First-principles data

Crystal & Symmetry & System & Method & Remark & Result \\
\hline
tetragonal Hg5S4Te & I-4, #82 & - & PBEsol & - & ΔE_f -0.18 eV per atom \\
rhombohedral intermetallic SrCaCuGa & R3m, #160 & - & HISS+SOC & - & computed VBM–CBM gap 0.00 eV \\
TaNbPd2 & P4/mmm & - & LDA & - & volume 15.5 A^3/atom \\
tetragonal AgCuHgSnTe4 & I-4, #82 & at a pressure of 4 GPa & PBEsol & - & volume 29.0 A^3/atom \\
tetragonal GeSi2 & I4_1/amd, #141 & +2% strain along [100], no Poisson relaxation & r²SCAN & - & strain energy 4.601 meV per atom; σ_uniaxial (tensile > 0) 3.579 GPa \\
tetragonal AlB2N3 & I-4m2, #119 & at a pressure of 3 GPa & HSE06 & - & computed VBM–CBM gap 4.58 eV \\
rhombohedral AlB3N3As & R3m, #160 & - & MS-PBEl & - & density of states within about 0.2 eV of the Fermi energy 0.105 states/eV per atom \\
CaMg5Bi4 & P-3m1 & - & PBEsol & doubtful: the gap is so narrow that the bands may be crossed or inverted & computed VBM–CBM gap 0.10 eV \\